Simulation summary

methylated amorphous SiO₂ as a model for SiOCH, with 2.8 Si–CH₃ nm⁻² and 1.4 OH nm⁻², reaction [C3H8Si]H* + RuO4 → [C3H8Si]ORuO2(OH)* at a full inhibitor layer of (dimethylamino)trimethylsilane (bound by SiMe3(NMe2) + H* → SiC3H9* + C2H7N; 0.7 per nm²), 1.45 nm² periodic slab, gas held at 10 Pa / transition-state theory on rev-vdW-DF2//r²SCAN+rVV10 (remark: not checked against measurements; an unconfirmed saddle; one patch of a glass that a learned potential made; the product can fall back, so it assumes a further step that takes 1 s; the slab may have a lower form; with estimated vibrations) / log10 of the net rate per site in s⁻¹ at 150 °C, ignoring competing reactions: -9.1 / log10 of the net rate per site in s⁻¹ at 250 °C, ignoring competing reactions: -8.5 / log10 of the net rate per site in s⁻¹ at 350 °C, ignoring competing reactions: -9.2
GaSb, Cl_Sb / DD-RSH-CAM / most positive thermodynamically stable charge state: 2 e
monoclinic (P21/c) HfO2 with Gd on 3.12% of the cation sites and Nb on 3.12% of the cation sites, stress-free, one quasi-random Hf30GdNbO64 cell / r²SCAN+rVV10 / β angle: 99.2 degrees / volume/cation: 34.37 Å3
gas-phase dissociation GeMe3(OiPr)⁺ → GeMe3 + OiPr⁺ (rearranged) / ωB97M-V//ωB97X-D3(BJ) (remark: not checked against measurements) / E_diss at 0 K: 0.95 eV
H interstitial in low-density amorphous InGaZnO₄ (4.75 g/cm³), number of atoms: 168, sample index: 1, Fermi level: CBM, reference: ½H₂ / HSE (remark: a learned potential made the glass; the activation energy is too high, to judge by measurements) / ΔEf(min) + ΔEm(long-range) for charge state +1: 0.52 eV
atomic Si on the ferromagnetic Co(0001) surface, 2.1 Si atoms/nm², most stable site / rev-vdW-DF2 / smallest of the three silicon vibration frequencies in the rigid-lattice approximation: 155 cm^-1 / intermediate frequency among the three frozen-host vibrational modes of the silicon atom: 158 cm^-1 / vibrational wavenumber of Si in the frozen host (highest of its three modes): 319 cm^-1
Si0.5Ge0.5(100)-(2×1), with one H on each dimer atom, reaction PCl3 → PCl2* + Cl* (opening one of the surface's Si-Ge bonds), 1.22 nm² cell / r²SCAN+rVV10 (remark: not checked against measurements; one random arrangement of the alloy) / ΔEr for forming the adsorbed products from the non-interacting reactants, with the surface annealed: -0.93 eV
N diffusion along the bcc Mo Σ3[11̄0](112) STGB / GGA-PBEsol (remark: the same calculation in r2SCAN missed its lab check) / solute segregation energy from the preferred site in bulk molybdenum (negative for binding): -1.44 eV